[HSE06] Sr3H4S5 (P-3m1): calculated band gap = 4.13 eV
[HSE06] Hg3GeSeS4 (P1): calculated band gap = 1.75 eV
[DD-r²SCANH with spin-orbit coupling] calcium yttrium aluminate (I4mm): calculated band gap = 6.34 eV
[r²SCAN+rVV10] KVO2F2 (P21/m): calculated band gap = 2.38 eV
[HSE06] Ba2ZnF6 (Fm-3m): calculated band gap = 7.49 eV
[DD-RSH-CAM with spin-orbit coupling] tetragonal PbTiO3 (P4mm): calculated band gap = 3.96 eV
[r2SCAN] Cs2PdC2 (P-3m1): calculated band gap = 1.89 eV
[HSE06] BaIn2Te4 (Cccm): calculated band gap = 1.67 eV
[PBEsol] Sc3Cd3CN (P3m1): calculated band gap = 0.00 eV
[HSE06] KGeBrF2 (Pnma): calculated band gap = 4.90 eV
[r²SCAN+rVV10] α-sodium hexahydroaluminate: calculated band gap = 3.56 eV
[HSE06] ScInOCl2 (Cmcm): calculated band gap = 3.29 eV